Computed values

HfSc$_{2}$MgN$_{4}$ [P2/m] / SOGGA / density of states within about 0.2 eV of the Fermi level: 0.043 states/eV per atom
Mg$_{2}$CdTi [P4/mmm] / r2SCAN meta-GGA / density of states within about 0.2 eV of the Fermi level: 0.899 states/eV per atom / mean Fermi velocity: 3.295 10⁵ m/s
ReMoP2 [P63/mmc] / r2SCAN meta-GGA / density of states within about 0.2 eV of the Fermi level: 0.361 states/eV per atom / shear modulus (Hill average): 135.8 GPa / Young's modulus (Hill average): 344.2 GPa / elastic constant C11: 350.1 GPa / elastic constant C12: 157.2 GPa / elastic constant C13: 183.1 GPa
Cr3Si [Fm-3m] / r2SCAN+SOC (remark: doubtful) / density of states within about 0.2 eV of the Fermi level: 0.678 states/eV per atom / largest spin moment on one atom: 2.239 μB / largest orbital moment on one atom, in size: 0.014 μB